LaGeNO2 (#74); r2SCAN meta-GGA (remark: doubtful); directional harmonic mean hole mass ⟨1/mh*⟩⁻¹ 0.895 mₑ
TiSnS2Se2 (#156); HSE06 hybrid DFT; calculated smallest direct gap 0.833 eV
Al5In2Sb4As3 (#160), at 3 GPa; DFT (PBEsol); calculated VBM–CBM gap 0.48 eV
InZnY2 (#225), +1% biaxial strain in the (110) plane; HSE06 hybrid DFT; calculated VBM–CBM gap 0.00 eV
SnCoMn2 (#216), +1.2% uniaxial strain along [111]; r2SCAN meta-GGA (remark: without LO-TO splitting); highest phonon wavenumber at q = 0 (without LO–TO splitting) 246 1/cm
ordered Ba0.5Sr0.5Ag2GeSi (#38), +4.5% biaxial strain in the (001) plane, other dimensions held; SevenNet-l3i5 (machine-learned potential) (remark: without LO-TO splitting); highest phonon wavenumber at q = 0 (without LO–TO splitting) 291 1/cm
In6Au2AgNi3 (#148), +1.5% biaxial strain in the (0001) plane; HSE06 hybrid DFT; mean density of states in a window of roughly ±0.4 eV centred on EF 0.367 states/eV per atom; E_strained − E_unstrained 3.987 meV/atom; mean biaxial stress (tension positive) 2.183 GPa
AgCuZr (#129); HSE06 hybrid DFT; ΔHf -0.04 eV per atom